Calculated properties

HSE06+D3(BJ) gives H_i near the a-HfO2/1L-WSe2 interface (0.3 Å into the monolayer WSe2 from interface 1, bonded to 1 O at charge +1, bonded to 1 Hf at charge -1) (remark: one site in one model; a metastable level; its depth differs with its charge; this method missed its lab check) a transition level above valence band of monolayer WSe2 (0/-1) of 0.02 eV, a transition level below conduction band of monolayer WSe2 (0/-1) of 1.72 eV, a transition level above valence band of amorphous HfO2 (0/-1) of 2.39 eV and a transition level below conduction band of amorphous HfO2 (0/-1) of 3.17 eV.